Calculated properties

Within r²SCAN ΔSCF on r²SCAN+rVV10 geometries, a Hf atom (in C6H18HfN3; bonded to 3 N, and to N and 2 O of the surface) of the adsorbed product of the step N-H* + Hf(NMe2)4 → N-Hf(NMe2)3* + HNMe2 on aminated (001) surface of monoclinic HfO₂ with 3.8 bridging NH₂ and 3.8 bridging OH groups per nm² (surface coverage 0.95 nm⁻²) (remark: not checked against measurements; the surface is metastable, as it has a lower form; the product may have lower forms; less sure for a transition metal in a compound) is found to have a BE(Hf 4f7/2) − BE(Hf 4f7/2, Hf bonded to 4 N in gaseous Hf(NMe2)4) of -0.33 eV, an initial-state part of the Hf 4f7/2 shift (relative to Hf bonded to 4 N in gaseous Hf(NMe2)4) of 0.63 eV and a final-state (screening) part of the Hf 4f7/2 shift (relative to Hf bonded to 4 N in gaseous Hf(NMe2)4) of -0.96 eV.